r²SCAN run on GeSbTeSe glass (atomic ratio Ge:Sb:Te:Se = 25:20:16:39) (remark: a learned potential made the glass) finished: low-frequency dielectric constant = 25.5
r²SCAN with HSE06's shift run on SbTe glass (atomic ratio Sb:Te = 41:59) (remark: a learned potential made the glass; this method failed a lab check: Tauc gap, between like materials) finished: calculated Tauc bandgap Eg = 0.662 eV
r²SCAN with HSE06's shift run on Zn–Ge–Al–O glass (23.6 at.% Zn, 12.7 at.% Ge, 5.9 at.% Al and 57.8 at.% O) (remark: a learned potential made the glass) finished: index of refraction at 633 nm = 1.852
r²SCAN with HSE06's shift run on Ta–La–Nb–Zr–O glass (12.5 at.% Ta, 9.6 at.% La, 5.1 at.% Nb, 4.8 at.% Zr and 68 at.% O) (remark: a learned potential made the glass) finished: calculated Tauc bandgap Eg = 4.65 eV, index of refraction at 633 nm = 2.120